Calculated properties

## CaB2C2 [No. 58]
LDA results
remark: without LO-TO splitting
ω_max(Γ): 1116 1/cm

## InGa3As2P2 [Amm2]
SG4 results
ΔEf: -0.25 eV atom⁻¹

## La2Pd2O3N [No. 69], fixed La2Ni2O3N cell
MACE-MPA-0 (machine-learned potential) results
lowest zone-center optical phonon frequency (negative if imaginary): -227.7 1/cm

## ScGaAu2O6 [No. 10]
r²SCAN results
hole effective mass (harmonic mean over directions): 2.639 m_0
highest Γ-point phonon frequency of the simulation cell: 794.9 1/cm
formation energy referenced to the Cmmm phases of ScAuO3 and GaAuO3: 14.61 meV atom⁻¹

## Zr3Te [No. 223]
HSE06 results
DOS near EF (about ±0.2 eV): 0.895 states/eV per atom

## YRhPt [No. 74]
r2SCAN-L results
remark: doubtful: it includes the strain energy of another functional's geometry
ΔEf: -0.92 eV atom⁻¹

## Ga3AlP2As2 [No. 160]
HSE06 results
calculated Eg (direct): 1.995 eV

## MgCd4Se5 [No. 119]
BEEF-vdW results
θD from the mean sound velocity: 186.7 K

## Cs2CaMg2S4 [C2/m]
PBEsol results
remark: doubtful
hole effective mass (harmonic mean over directions): 1.277 m_0

## ZrGaInAl [No. 47]
HSE12s results
volume: 18.9 Å^3/atom

## ScLaNi4 [No. 216]
PBEsol results
volume: 14.5 Å^3/atom

## Sr4In6O12Te [No. 217]
r2SCAN+D3(BJ)-ATM results
orientationally averaged electronic relative permittivity εr,∞: 3.266
directionally averaged long-wavelength refractive index: 1.807
birefringence Δn (ne − no): 0.000

## gadolinium disilicate [No. 12], biaxially strained by +1.5% in the (100) plane
DD-RSH-CAM results
calculated energy gap: 8.17 eV

## MgLu3O [No. 221], biaxially strained by +1% in the (111) plane
SCAN+rVV10 results
DOS near EF (about ±0.2 eV): 0.489 states/eV per atom
strain energy per atom: 1.569 meV atom⁻¹
mean in-plane stress σ∥ (positive = tensile): 1.670 GPa

## bismuth scandium oxide [No. 161]
PET-OMAD-S (machine-learned potential) results
elastic tensor component C44: 43.14 GPa
highest Γ-point phonon frequency of the simulation cell: 641.8 1/cm
Poisson's ratio (Voigt–Reuss–Hill average): 0.311
longitudinal wave speed cL in a polycrystal: 4.688 km s⁻¹
polycrystalline shear wave velocity: 2.454 km s⁻¹
θD from the mean sound velocity: 343.3 K

## VW2CN2 [No. 5], under 5 GPa pressure
LDA results
DOS near EF (about ±0.2 eV): 0.344 states/eV per atom